Simulation summary

compound & space group & case & method & remark & E$_{f}$ [eV atom⁻¹] \\
\hline
AsCu$_{4}$La$_{2}$P$_{2}$ & C222$_{1}$ & - & HSE06 & doubtful: it includes the strain energy of another functional's geometry & -0.78 \\
Y3ScAg2 & P4/mmm & - & PBEsol & - & -0.20 \\
NbTe$_{8}$W$_{3}$ & - & 2D sheet & r2SCAN & - & -0.17 \\
Ga$_{4}$SSe$_{3}$Te$_{2}$ & Cm & - & PBEsol & - & -0.49 \\